| Crystal | Symmetry | Method | Remark | Bulk modulus K [GPa] |
|---|---|---|---|---|
| LiCu2TaSe4 | P-42m | SevenNet-0 (machine-learned potential) | - | 18 |
| Sc2CoGa | Fm-3m | PBEsol | not the ground state | 105 |
| Zr2Ag3 | P4/nmm | PET-OMat-S (machine-learned potential) | - | 104 |
| Ti6BP2 | P-62m | PET-OMat-S (machine-learned potential) | - | 152 |
| Rh8Sn | I4/mmm | PBEsol | - | 262 |
| AgIrAu10 | P-1 | r2SCAN | - | 158 |
| MgRh2Bi4 | R-3m | PBEsol | - | 78 |
| SnGePt2O8 | Immm | SevenNet-0 (machine-learned potential) | - | 171 |
| CoNi4 | I4/m | r2SCAN | - | 219 |
| Nb2TiC3 | C2/m | SevenNet-l3i5 (machine-learned potential) | - | 280 |
| Sr5CaSn10 | Amm2 | r2SCAN | - | 36 |
| Cd6Te5Se | Cm | Stillinger-Weber (force field) | - | 44 |